Simulation summary

| Formula | Symmetry | System | Theory | Remark | Result |
|---|---|---|---|---|---|
| titanium niobium sulfide TiNb3S8 | P-3m1, no. 164 | - | r2SCAN+D3(BJ) | - | V/N 19.2 Å³/atom |
| Sn2Sr3GeF18 | Immm, no. 71 | - | WC | doubtful: it includes the strain energy of another functional's geometry | formation energy per atom -3.03 eV atom⁻¹ |
| intermetallic Li3Tl | Fm-3m, no. 225 | point defect Sn_Tl, 1 out of 8 | HISS | - | N(E) within ~0.4 eV of E_F 0.332 states/eV per atom |
| indium gallium aluminum phosphide InGa3AlP5 | Cm, no. 8 | (010) surface, 5.9 Å thick film | DFT-r2SCAN | - | ionization energy 5.70 eV |
| GeSi15 | Pmm2, no. 25 | - | DFT (LDA) | - | calculated maximum gap around the Fermi energy 0.428 eV; calculated energy of the lowest unoccupied state relative to the highest occupied state 0.428 eV |
| intermetallic TaRhNiZn | I-4m2, no. 119 | - | HISS | doubtful: the average over energy may be far from the value at the Fermi level itself, and can even change the other way | N(E) within ~0.4 eV of E_F 0.209 states/eV per atom |
| AlScCl6 | No. 146 | neutral Cl-on-Al antisite defect, periodic cell with 32 atoms | rev-vdW-DF2 | - | calculated maximum gap around the Fermi energy 1.484 eV; calculated energy of the lowest unoccupied state relative to the highest occupied state 0.396 eV |
| K2MgCoH6 | P-3m1 | - | DFT-HSE06 | - | N(E) within ~0.2 eV of E_F 0.239 states/eV per atom |